We ran G₀W₀@HSE06 with spin-orbit coupling on TlAgSc2 [#225] and found that its E_inv (G0W0, negative for inverted bands) is -0.39 eV and its G₀W₀ margin of the topological class is 0.06 eV.
When Al8Mo3 [#12] is calculated with G₀W₀@HSE06 with spin-orbit coupling, the E_inv (G0W0, negative for inverted bands) is 0.26 eV and the G₀W₀ margin of the topological class is 0.26 eV.